Calculated properties

Formula  Symmetry  Theory  Remark  ω_max(Γ) [cm⁻¹]
LaCoPdP2  P4/nmm  PET-OMat-S (machine-learned potential)  without LO-TO splitting  353